| formula | symmetry | functional | result |
|---|---|---|---|
| C13H13IO4S | P-1 | r2SCAN+rVV10 | E_hull 234 meV/atom; atomisation energy per atom 4.80 eV/atom; ρ_calc 1.92 g/cc; formation energy E_f calculated with spin–orbit coupling (SOC) -0.223 eV/atom |
| ScMgMo | No. 129 | r²SCAN | ε2^inter(0.5 eV) 77; ε2^inter(0.75 eV) 60; ε2^inter(1 eV) 43; ε2^inter(1.25 eV) 37; ε2^inter(1.5 eV) 28; ε2^inter(2 eV) 22 |